RbB4CN3 (space group P-62m)
functional: r2SCAN
volume: 14.4 Å³/atom

InGaTe3 (space group Cc)
functional: r2SCAN+rVV10
calculated band gap: 0.96 eV

hexagonal Ba₂Cu₃Si (space group P6/mmm)
functional: r2SCAN
calculated band gap: 0.00 eV

orthorhombic Zr₄Mn₃Fe₃Co₂ (001) (space group Amm2)
functional: r2SCAN
surface energy: 2.21 J/m2

Co8Pt16BP3 (space group P4mm)
functional: r2SCAN
remark: the magnetic order is undecided
magnetic moment: 0.00 μB/atom

KBaHfNbO6 (space group F-43m)
functional: r2SCAN
density: 6.59 g/cm³
energy above competing phases: -7 meV/atom
cohesive energy: 6.50 eV/atom

orthorhombic Ca₂SeS (space group Pmmn)
functional: r2SCAN
formation energy: -2.30 eV/atom

tetragonal Cu₂BeSiTe₄ (space group I4̄2m)
functional: HSE06+D3
calculated least direct gap: 1.16 eV
calculated band gap with spin-orbit coupling: 0.69 eV
density: 5.85 g/cm³
energy above competing phases: 17 meV/atom

Ca6Bi2S9 (space group C2/c)
functional: DD-RSH-CAM with spin-orbit coupling
calculated band gap: 1.53 eV

Ba4Zn4Ge19 (space group I-43m)
functional: r2SCAN
volume: 22.8 Å³/atom

RbRh4Ge3 (space group P4/mmm)
functional: r2SCAN+rVV10
calculated band gap: 0.00 eV

La7O8Te2 (space group I4/mmm)
functional: r2SCAN+D4
volume: 23.1 Å³/atom

triclinic Cu₂TaO₄ (space group P1̄)
functional: r2SCAN+U+rVV10
formation energy: -1.86 eV/atom

cubic ZnO (space group Pm3̄n)
functional: r2SCAN
shear modulus: 27 GPa
Young's modulus: 75 GPa
experiment: ZnO (P63mc): shear modulus = 44.3 GPa, Young's modulus = 123 GPa

monoclinic Tl₃CdCl₅ (space group C2/m)
functional: r2SCAN+rVV10
volume: 27.8 Å³/atom

tetragonal Ba₃Sn₂RuO₉ (102) (space group P4/mmm)
functional: r2SCAN
work function: 3.91 eV